Simulation summary

The (1 0 0) facet of Ni1 Si1 Th1 in I4_1md, tetragonal (8.1 Å thick layer) was studied in hybrid DFT (HSE06) (remark: doubtful: it includes the strain energy of another functional's geometry), where its surface formation energy equals 1.81 J m⁻². The (100) surface of Ir5Rh4 in I4/mmm (4.0 Å film) was studied in r²SCAN+SOC (remark: doubtful: it includes the strain energy of another functional's geometry), where its surface formation energy equals 2.74 J m⁻².